Computed values

monoclinic ordered Mg₀.₅Zn₀.₂₅Cd₀.₂₅Te (space group Pm) / PBEsol / mean electronic relative permittivity: 6.985 / long-wavelength refractive index (mean over directions): 2.643
monoclinic ordered Ba₀.₅Sr₀.₅Pb₂As₂ (space group P2/m) / vdW-DF3-opt1 (remark: without LO-TO splitting) / highest zone-center phonon: 175 cm⁻¹